LaIr2Si2 (P4/nmm); SOGGA; density of states within about 0.4 eV of the Fermi level 0.553 states/eV per atom
Pd4NiIn5 (P4/mmm), (110) slab, film thickness 9.1 Å; r2SCAN; density of states within about 0.2 eV of the Fermi level 0.384 states/eV per atom
CrRu3 (P63/mmc); r2SCAN; volume 13.1 Å³/atom
HfZr2 (P6/mmm), neutral Zr vacancy, 36-atom cell; r2SCAN; density of states within about 0.4 eV of the Fermi level 0.958 states/eV per atom